BaMg2F6 in #123
functional: DFT-r2SCAN
√⟨u²⟩ per Cartesian component for Ba at 0 K: 0.035 Å
√⟨u²⟩ per Cartesian component for Mg at 0 K: 0.052 Å
√⟨u²⟩ per Cartesian component for F at 0 K: 0.065 Å

Li4SrCaSi2O8 in Pbcm
functional: DFT-r2SCAN
√⟨u²⟩ per Cartesian component for Li at 0 K: 0.077 Å
√⟨u²⟩ per Cartesian component for Sr at 0 K: 0.042 Å
√⟨u²⟩ per Cartesian component for Ca at 0 K: 0.047 Å
√⟨u²⟩ per Cartesian component for Si at 0 K: 0.041 Å
√⟨u²⟩ per Cartesian component for O at 0 K: 0.056 Å

RbV(SO4)2 in #148
functional: r²SCAN+U
√⟨u²⟩ per Cartesian component for Rb at 0 K: 0.056 Å
√⟨u²⟩ per Cartesian component for V at 0 K: 0.041 Å
√⟨u²⟩ per Cartesian component for S at 0 K: 0.042 Å
√⟨u²⟩ per Cartesian component for O at 0 K: 0.062 Å

LiSr2ReN4 in #11
functional: DFT-r2SCAN
√⟨u²⟩ per Cartesian component for Li at 0 K: 0.084 Å
√⟨u²⟩ per Cartesian component for Sr at 0 K: 0.041 Å
√⟨u²⟩ per Cartesian component for Re at 0 K: 0.028 Å
√⟨u²⟩ per Cartesian component for N at 0 K: 0.060 Å

NaGe2N3 in #36
functional: DFT-r2SCAN
√⟨u²⟩ per Cartesian component for Na at 0 K: 0.061 Å
√⟨u²⟩ per Cartesian component for Ge at 0 K: 0.033 Å
√⟨u²⟩ per Cartesian component for N at 0 K: 0.053 Å

Sr2TiIrO6 in #12
functional: DFT-r2SCAN
√⟨u²⟩ per Cartesian component for Sr at 0 K: 0.041 Å
√⟨u²⟩ per Cartesian component for Ti at 0 K: 0.038 Å
√⟨u²⟩ per Cartesian component for Ir at 0 K: 0.024 Å
√⟨u²⟩ per Cartesian component for O at 0 K: 0.059 Å

Rb2AgPS4 in #2
functional: r²SCAN+rVV10
√⟨u²⟩ per Cartesian component for Rb at 0 K: 0.057 Å
√⟨u²⟩ per Cartesian component for Ag at 0 K: 0.055 Å
√⟨u²⟩ per Cartesian component for P at 0 K: 0.050 Å
√⟨u²⟩ per Cartesian component for S at 0 K: 0.060 Å

Zr3AlN in #63
functional: DFT-r2SCAN
√⟨u²⟩ per Cartesian component for Zr at 0 K: 0.034 Å
√⟨u²⟩ per Cartesian component for Al at 0 K: 0.050 Å
√⟨u²⟩ per Cartesian component for N at 0 K: 0.053 Å

CaZnOS in P63mc
functional: DFT-r2SCAN
√⟨u²⟩ per Cartesian component for Ca at 0 K: 0.051 Å
√⟨u²⟩ per Cartesian component for Zn at 0 K: 0.046 Å
√⟨u²⟩ per Cartesian component for O at 0 K: 0.058 Å
√⟨u²⟩ per Cartesian component for S at 0 K: 0.051 Å

PbSO3 in P21/m
functional: DFT-r2SCAN
√⟨u²⟩ per Cartesian component for Pb at 0 K: 0.040 Å
√⟨u²⟩ per Cartesian component for S at 0 K: 0.048 Å
√⟨u²⟩ per Cartesian component for O at 0 K: 0.068 Å

CaMnSe2 in #166
functional: DFT-r2SCAN
√⟨u²⟩ per Cartesian component for Ca at 0 K: 0.052 Å
√⟨u²⟩ per Cartesian component for Mn at 0 K: 0.055 Å
√⟨u²⟩ per Cartesian component for Se at 0 K: 0.043 Å

BaVOF4 in #43
functional: r²SCAN+U
√⟨u²⟩ per Cartesian component for Ba at 0 K: 0.041 Å
√⟨u²⟩ per Cartesian component for V at 0 K: 0.041 Å
√⟨u²⟩ per Cartesian component for O at 0 K: 0.070 Å
√⟨u²⟩ per Cartesian component for F at 0 K: 0.067 Å

Zr2CN in #123
functional: DFT-r2SCAN
√⟨u²⟩ per Cartesian component for Zr at 0 K: 0.032 Å
√⟨u²⟩ per Cartesian component for C at 0 K: 0.052 Å
√⟨u²⟩ per Cartesian component for N at 0 K: 0.052 Å

clinopyroxene CaNiGe2O6
functional: r²SCAN+U
√⟨u²⟩ per Cartesian component for Ca at 0 K: 0.048 Å
√⟨u²⟩ per Cartesian component for Ni at 0 K: 0.040 Å
√⟨u²⟩ per Cartesian component for Ge at 0 K: 0.035 Å
√⟨u²⟩ per Cartesian component for O at 0 K: 0.056 Å

ZnInAlSe4 in #82
functional: r²SCAN+rVV10
√⟨u²⟩ per Cartesian component for Zn at 0 K: 0.049 Å
√⟨u²⟩ per Cartesian component for In at 0 K: 0.041 Å
√⟨u²⟩ per Cartesian component for Al at 0 K: 0.053 Å
√⟨u²⟩ per Cartesian component for Se at 0 K: 0.044 Å

Cs2O2 in #71
functional: r²SCAN+rVV10
√⟨u²⟩ per Cartesian component for Cs at 0 K: 0.047 Å
√⟨u²⟩ per Cartesian component for O at 0 K: 0.074 Å

MgTi2O4 in Imma
functional: r²SCAN+U
√⟨u²⟩ per Cartesian component for Mg at 0 K: 0.050 Å
√⟨u²⟩ per Cartesian component for Ti at 0 K: 0.041 Å
√⟨u²⟩ per Cartesian component for O at 0 K: 0.054 Å

Ba4Bi2O in #107
functional: r²SCAN+rVV10
√⟨u²⟩ per Cartesian component for Ba at 0 K: 0.043 Å
√⟨u²⟩ per Cartesian component for Bi at 0 K: 0.038 Å
√⟨u²⟩ per Cartesian component for O at 0 K: 0.070 Å

CsGdZnSe3 in #63
functional: r²SCAN+rVV10
√⟨u²⟩ per Cartesian component for Cs at 0 K: 0.050 Å
√⟨u²⟩ per Cartesian component for Gd at 0 K: 0.037 Å
√⟨u²⟩ per Cartesian component for Zn at 0 K: 0.049 Å
√⟨u²⟩ per Cartesian component for Se at 0 K: 0.044 Å

wurtzite-stannite Cu2ZnSiS4
functional: DFT-r2SCAN
√⟨u²⟩ per Cartesian component for Cu at 0 K: 0.051 Å
√⟨u²⟩ per Cartesian component for Zn at 0 K: 0.048 Å
√⟨u²⟩ per Cartesian component for Si at 0 K: 0.047 Å
√⟨u²⟩ per Cartesian component for S at 0 K: 0.049 Å

Mg2CoNb2O8 in #15
functional: r²SCAN+U
√⟨u²⟩ per Cartesian component for Mg at 0 K: 0.050 Å
√⟨u²⟩ per Cartesian component for Co at 0 K: 0.041 Å
√⟨u²⟩ per Cartesian component for Nb at 0 K: 0.033 Å
√⟨u²⟩ per Cartesian component for O at 0 K: 0.055 Å

double perovskite Sr2InReO6
functional: DFT-r2SCAN
√⟨u²⟩ per Cartesian component for Sr at 0 K: 0.041 Å
√⟨u²⟩ per Cartesian component for In at 0 K: 0.031 Å
√⟨u²⟩ per Cartesian component for Re at 0 K: 0.026 Å
√⟨u²⟩ per Cartesian component for O at 0 K: 0.060 Å

CaTi2O5 in #55
functional: DFT-r2SCAN
√⟨u²⟩ per Cartesian component for Ca at 0 K: 0.049 Å
√⟨u²⟩ per Cartesian component for Ti at 0 K: 0.039 Å
√⟨u²⟩ per Cartesian component for O at 0 K: 0.056 Å

La5Sn3Br in #193
functional: DFT-r2SCAN
√⟨u²⟩ per Cartesian component for La at 0 K: 0.040 Å
√⟨u²⟩ per Cartesian component for Sn at 0 K: 0.041 Å
√⟨u²⟩ per Cartesian component for Br at 0 K: 0.044 Å